Simulation summary

[PBE0] TiCsSe2 (C2/c, no. 15): calculated band gap = 2.64 eV
[HSE06 hybrid DFT] (100)-oriented Cd3STe2 surface (Imm2, no. 44), 11.1-Å-thick slab: calculated band gap = 2.18 eV
[mBEEF] GaAg2Y8, (100)-oriented film, thickness t ≈ 8 Å (ordered-cell indices), Li substitution at the outermost Ag sites: calculated band gap = 0.00 eV
[PBE0@PBE] BeMgSe2 (P3m1, no. 156): calculated band gap = 4.35 eV
[HSE06 hybrid DFT] (001)-oriented Al5S8 surface (F-43m, no. 216), 14.7-Å-thick slab: calculated band gap = 0.00 eV
[HISS] TlMoOI4 (C2, no. 5), 2D sheet, 1-layer-thick film (remark: not the ground state): calculated band gap = 1.62 eV
[HSE06 hybrid DFT] (010)-oriented Sr3SSe2 surface (Immm, no. 71), 9.2-Å-thick slab: calculated band gap = 3.29 eV
[HSE06 hybrid DFT] NiRh2Cs2S4, (110)-oriented film, thickness t ≈ 8 Å (ordered-cell indices), Te substitution at the outermost S sites (remark: doubtful): calculated band gap = 0.35 eV
[MS-PBEl] (010)-oriented ScY2N3 surface (Immm, no. 71), 4.8-Å-thick slab: calculated band gap = 0.87 eV
[HSEsol] InScS2, (11-20)-oriented film, ~7 Å thick, indexed on the ordered crystal's axes: calculated band gap = 1.39 eV
[r2SCAN+SOC] (001)-oriented PdNb8 surface (Fmmm, no. 69), 20.6-Å-thick slab: calculated band gap = 0.00 eV
[HSE06 hybrid DFT] (010)-oriented ZrSc5P6 surface (C2/m, no. 12), 5.6-Å-thick slab: calculated band gap = 0.00 eV